First-principles data

1. La2RhTl8 in P4/mmm, #123: r²SCAN formation energy per atom -0.3 eV atom⁻¹
2. Li5CuN2 in P6/mmm, #191: HSE06 formation energy per atom -0.4 eV atom⁻¹
3. InOsO4 in P2_12_12, #18: r²SCAN formation energy per atom -1.4 eV atom⁻¹
4. half-Heusler FeTiTe: r2SCAN+rVV10 formation energy per atom -0.4 eV atom⁻¹